Computed values

AuAgBi4 in P4/mmm, #123 was studied in LDA (VWN), where its calculated energy band gap equals 0.00 eV.
Within GLLB-SC, magnesium cyanamide in R-3m, #166 (at 4 GPa) (remark: doubtful: the differences between the cells may be largely numerical noise or rounding) is found to have a mh* (harmonic average over directions) of 1.093 m_e.
InGaBSb3 in Cm was studied in PET-MAD-S 1.6 (machine-learned potential), where its enthalpy of formation equals 0.06 eV/atom.
La2Se3 in C2/m was studied in vdW-DF-cx, where its calculated energy band gap equals 1.68 eV. In experiments on La2Se3 (I-43d), the band gap is 2.3 eV.
Within DFT-r2SCAN, hawleyite (cadmium sulfide) (+1.5% uniaxial strain along [111], other dimensions held) is found to have a ΔE vs. the undeformed cell of 1.362 meV per atom and a longitudinal stress in uniaxial tension (+) or compression (−) of 1.426 GPa.
Within MACE-MPA-0 (machine-learned potential), SrSiTeO6 in P-6c2, #188 (remark: without LO-TO splitting) is found to have a maximum zone-center phonon frequency (no LO-TO splitting) of 754 1/cm.
Hf2RuAu in Fm-3m, #225 was studied in DFT-HSE06, where its enthalpy of formation equals -0.52 eV/atom.
Within vdW-DF-C09, La2ZnGa3Al4 in P-4m2 is found to have a DOS near EF (about ±0.2 eV) of 0.426 states/eV per atom.